Computed values

Co/1H-MoTe2 monolayer with one upper-face Te monovacancy (one Co atom, no substrate); rev-vdW-DF2 on r2SCAN+rVV10 geometries (remark: not checked against measurements; assumes that the spin changes freely; this method shows no barrier at that structure); through-layer migration barrier for an atom landing on the lower face, relative to its landing site -0.04 eV
lone ruthenium (Ru) atom on free-standing pristine monolayer 1H-WSe2, lattice stretched 4% in both in-plane directions; RPBE on r2SCAN+rVV10 geometries (remark: not checked against measurements; a trap on the path costs more to leave); out-of-plane migration barrier through the layer from the landing site 0.43 eV
Sr on pristine free-standing 1L h-BN (single atom); r2SCAN+rVV10 (remark: not checked against measurements); out-of-plane migration barrier through the layer from the landing site 9.02 eV
one Pd atom on free-standing graphene with a divacancy whose 4 rim atoms are replaced by O; RPBE on r2SCAN+rVV10 geometries (remark: not checked against measurements); out-of-plane migration barrier through the layer from the landing site 2.09 eV
lone silver (Ag) atom on free-standing pristine monolayer 1H-MoS2, lattice stretched 2% in both in-plane directions; r2SCAN+rVV10 (remark: not checked against measurements); out-of-plane migration barrier through the layer from the landing site 4.72 eV
Y adatom on free-standing 1H-MoS2 monolayer with a MoS_3 vacancy cut from the upper face, one Mo removed with three of its S neighbours; rev-vdW-DF2 on r2SCAN+rVV10 geometries (remark: not checked against measurements; assumes that the spin changes freely; leaving the opening costs more); crossing barrier from the upper face to the lower face, with the landed adatom as initial state 0.73 eV; through-layer migration barrier for an atom landing on the lower face, relative to its landing site 0.54 eV
one yttrium atom on a suspended hexagonal BN single layer with one nitrogen monovacancy; HSE06+rVV10 on r2SCAN+rVV10 geometries (remark: not checked against measurements; a lower path may be missing; assumes that the spin changes freely); crossing barrier from the upper face to the lower face, with the landed adatom as initial state 3.55 eV; through-layer migration barrier for an atom landing on the lower face, relative to its landing site 3.55 eV
single Cr atom on freestanding GaSe monolayer with one Se vacancy in the top Se layer; HSE06+rVV10 on r2SCAN+rVV10 geometries (remark: not checked against measurements; a trap on the path costs more to leave; from below, a trap on the path costs more to leave; the highest hop lies on one face, not in the crossing; leaving the opening costs more); crossing barrier from the upper face to the lower face, with the landed adatom as initial state 1.25 eV; through-layer migration barrier for an atom landing on the lower face, relative to its landing site 0.46 eV
individual In atom on free-standing graphene with a pore-6 defect (six atoms of one ring removed), its 6 edge atoms each decorated with a single F; rev-vdW-DF2 on r2SCAN+rVV10 geometries (remark: not checked against measurements; may not be converged; a trap on the path costs more to leave); out-of-plane migration barrier through the layer from the landing site 0.64 eV
isolated Cr atom on suspended single-layer h-BN containing a V_B, strained 6% biaxially in tension; r2SCAN+rVV10 (remark: not checked against measurements; leaving the opening costs more); out-of-plane migration barrier through the layer from the landing site 0.47 eV
one Zn atom on free-standing monolayer 1T-PtS2 with two S vacancies, one in each face and as close as they can be; rev-vdW-DF2 on r2SCAN+rVV10 geometries (remark: not checked against measurements; the empty opening is metastable; a trap on the path costs more to leave); out-of-plane migration barrier through the layer from the landing site 1.01 eV
K/1H-MoTe2 monolayer with one upper-face Te monovacancy (one K atom, no substrate); rev-vdW-DF2 on r2SCAN+rVV10 geometries (remark: not checked against measurements); crossing barrier from the upper face to the lower face, with the landed adatom as initial state 5.45 eV; through-layer migration barrier for an atom landing on the lower face, relative to its landing site 4.87 eV
single Sb atom on freestanding 1H-WS2 monolayer with two adjacent S vacancies in the top S layer; r2SCAN+rVV10 (remark: not checked against measurements); crossing barrier from the upper face to the lower face, with the landed adatom as initial state 7.08 eV; through-layer migration barrier for an atom landing on the lower face, relative to its landing site 4.30 eV
one Re atom on unsupported monolayer 1H-MoS2 with a 21.8° tilt boundary of pentagon-heptagon pairs, Mo-Mo bonded; HSE06+rVV10 on r2SCAN+rVV10 geometries (remark: not checked against measurements; the saddle is unconfirmed; leaving the opening costs more); out-of-plane migration barrier through the layer from the landing site 0.53 eV
one Au atom on free-standing pristine monolayer GaS; r2SCAN+rVV10 (remark: not checked against measurements; a trap on the path costs more to leave); out-of-plane migration barrier through the layer from the landing site 1.01 eV
one Bi atom on free-standing graphene with a six-atom hole (one ring); RPBE on r2SCAN+rVV10 geometries (remark: not checked against measurements; the top is a crossing of two electronic states; assumes that the spin changes freely; leaving the opening costs more); out-of-plane migration barrier through the layer from the landing site 0.52 eV
one Cr atom on free-standing monolayer 1H-MoTe2 with two Te vacancies, one in each face and as close as they can be; HSE06+rVV10 on r2SCAN+rVV10 geometries (remark: not checked against measurements; assumes that the spin changes freely; leaving the opening costs more); out-of-plane migration barrier through the layer from the landing site 1.12 eV
single Ir atom on suspended single-layer 1T-PtSe2 with one V_Se in the top face; rev-vdW-DF2 on r2SCAN+rVV10 geometries (remark: not checked against measurements; may not be converged; from below, a trap on the path costs more to leave; assumes that the spin changes freely); crossing barrier from the upper face to the lower face, with the landed adatom as initial state 2.87 eV; through-layer migration barrier for an atom landing on the lower face, relative to its landing site 0.42 eV
one palladium atom on a suspended hexagonal BN single layer with one boron monovacancy; RPBE on r2SCAN+rVV10 geometries (remark: not checked against measurements; leaving the opening costs more); out-of-plane migration barrier through the layer from the landing site 1.65 eV
one Mo atom on free-standing monolayer 1H-MoS2 with a vacancy of one Mo and all its six S neighbours; rev-vdW-DF2 on r2SCAN+rVV10 geometries (remark: not checked against measurements; the empty opening is metastable; leaving the opening costs more); out-of-plane migration barrier through the layer from the landing site 0.70 eV
single sodium adatom on suspended monolayer PtSe2 (1T polytype) without defects; rev-vdW-DF2 on r2SCAN+rVV10 geometries (remark: not checked against measurements); out-of-plane migration barrier through the layer from the landing site 3.79 eV
single Sc atom on free-standing ML 1H-TaS2 with one empty S column; RPBE on rev-vdW-DF2 geometries (remark: not checked against measurements); out-of-plane migration barrier through the layer from the landing site 2.69 eV
one Al atom on free-standing graphene with a divacancy rebuilt as three pentagons and three heptagons; rev-vdW-DF2 on r2SCAN+rVV10 geometries (remark: not checked against measurements); out-of-plane migration barrier through the layer from the landing site 4.33 eV
one W atom on free-standing monolayer 1H-MoS2 with O in place of one S of the upper face; rev-vdW-DF2 on r2SCAN+rVV10 geometries (remark: not checked against measurements; the atom pulls one of the sheet's from its place; a trap on the path costs more to leave; assumes that the spin changes freely); crossing barrier from the upper face to the lower face, with the landed adatom as initial state 1.48 eV; through-layer migration barrier for an atom landing on the lower face, relative to its landing site 3.62 eV
isolated Mn atom on suspended single-layer h-BN containing a V_B, strained 6% biaxially in tension; rev-vdW-DF2 on r2SCAN+rVV10 geometries (remark: not checked against measurements); out-of-plane migration barrier through the layer from the landing site 0.02 eV
single iron adatom on suspended monolayer GaSe without defects; RPBE on r2SCAN+rVV10 geometries (remark: not checked against measurements; a trap on the path costs more to leave); out-of-plane migration barrier through the layer from the landing site 0.09 eV
one Pt atom on free-standing monolayer h-BN with a six-atom hole (one ring) whose 6 rim atoms each carry one H; rev-vdW-DF2 on r2SCAN+rVV10 geometries (remark: not checked against measurements; a trap on the path costs more to leave; the highest hop lies on one face, not in the crossing); out-of-plane migration barrier through the layer from the landing site 0.56 eV
lone lithium (Li) atom on free-standing pristine monolayer 1H-MoS2, lattice stretched 2% in both in-plane directions; rev-vdW-DF2 on r2SCAN+rVV10 geometries (remark: not checked against measurements; the saddle is unconfirmed; assumes that the spin changes freely); out-of-plane migration barrier through the layer from the landing site 4.01 eV
Al adatom on a free-standing 1H-MoSe2 monolayer with two neighbouring V_Se2 column vacancies, top and bottom Se missing in each; HSE06+rVV10 on r2SCAN+rVV10 geometries (remark: not checked against measurements; a trap on the path costs more to leave; leaving the opening costs more); out-of-plane migration barrier through the layer from the landing site 0.00 eV
single Ga atom on defective monolayer h-BN (free-standing, 4-atom vacancy: one N and its three first neighbours); r2SCAN+rVV10 (remark: not checked against measurements; the atom falls into the opening, which then holds it; leaving the opening costs more); out-of-plane migration barrier through the layer from the landing site 0.00 eV
Ag adatom on freestanding pristine h-BN monolayer, biaxially stretched by 6%; HSE06+rVV10 on r2SCAN+rVV10 geometries (remark: not checked against measurements); out-of-plane migration barrier through the layer from the landing site 6.21 eV
one K atom on free-standing pristine monolayer 1T-HfSe2; rev-vdW-DF2 on r2SCAN+rVV10 geometries (remark: not checked against measurements; may not be converged); out-of-plane migration barrier through the layer from the landing site 5.62 eV